Calculations on CaInCrF6 (calcium indium chromium fluoride) (P312) (constrained to the CaInVF6 lattice) with r2SCAN meta-GGA yield a net moment of 0.3 μB per atom.
Calculations on Ag2InGaSe4 (silver indium gallium selenide) (I-42m) with r²SCAN+D3(BJ)-ATM yield a hole mass (harmonic mean over directions) of 0.140 m_e.
With PBEsol+SOC, we obtain for ZnSe (zinc selenide) (under uniaxial strain of +3% in the [110] direction) a computed band gap of 0.9 eV. As measured, unstrained ZnSe (F-43m) has a band gap of 2.71 eV (298 K).
With DFT (PBEsol), we obtain for the Ti-Ta-Nb compound TiTaNb6 (Amm2) (constrained to the TiTaW6 lattice) an electron-phonon coupling constant λ of 1.297 and an electrons' mean free path at 300 K of 2.145 nm.
Calculations on KCuH2 (potassium copper hydride) (C2/m) ([001] axis strained by +3%, remaining dimensions unchanged) with r2SCAN meta-GGA yield an energy relative to the unstrained cell of 1.719 meV/atom and a uniaxial stress, positive in tension of 1.143 GPa.
Calculations on TiAlSi (titanium aluminum silicide) (P-62m) with AM05 yield a density of states within about 0.2 eV of the Fermi level of 0.825 states/eV per atom.
With HSE06 hybrid DFT, we obtain for Cs2RbAlF6 (Fm-3m) a computed band gap of 9.0 eV.
With SevenNet-l3i5 (machine-learned potential), we obtain for NaLaSn2O6 (sodium lanthanum tin oxide) (R3) (remark: doubtful: the cell is unstable against strain in DFT) an elastic constant C44 of 44.31 GPa, a Poisson's ratio (Hill average) of 0.308, a longitudinal speed of sound in a polycrystal of 5.637 km/s, a transverse speed of sound in a polycrystal of 2.969 km/s and an elastic Debye temperature of 417.0 K.
Calculations on scheelite-type ZrGeO4 with HSE06 hybrid DFT yield a computed band gap of 5.8 eV.
Calculations on CdLu2SiO6 (R-3) with DFT (PBEsol) yield an energy of formation of -2.8 eV per atom.
With MS1, we obtain for the Er-Pd-Ag compound Er2PdAg (P4/mmm) a computed band gap of 0.0 eV.
With DFT (PBEsol), we obtain for the Li-Be-Zr-Au compound LiBeZrAu (F-43m) (remark: doubtful) a hole mass (harmonic mean over directions) of 1.129 m_e.
With DFT (PBEsol), we obtain for Zr2W3N5 (P-6m2) a lowest optical phonon at the zone centre (negative if imaginary) of 74.59 cm⁻¹, a resistivity from phonons at 300 K (in the basal plane) of 41.26 μΩ cm, a resistivity from phonons at 300 K (along c) of 124.1 μΩ cm, an electron-phonon coupling constant λ of 0.449 and an electrons' mean free path at 300 K of 4.692 nm.
With DFT (PBEsol), we obtain for Li2LaBiTe4 (P2/m) a lowest optical phonon at the zone centre (negative if imaginary) of 30.99 cm⁻¹, a mean electronic relative permittivity of 12.42 and a long-wavelength refractive index (mean over directions) of 3.524.
With HSE06 hybrid DFT, we obtain for the Ta-Os-Rh compound TaOsRh2 (C2/m) a computed band gap of 0.0 eV.
With DFT (PBEsol), we obtain for NaCaLaCl6 (sodium calcium lanthanum chloride) (P3) a shear modulus (Hill average) of 19.07 GPa, a Young's modulus (Hill average) of 49.72 GPa, an elastic constant C11 of 63.67 GPa, an elastic constant C12 of 26.83 GPa and an elastic constant C13 of 34.37 GPa.